At the PBEsol level, Al6Pb5 (space group R-3c) shows a bulk modulus of 43 GPa.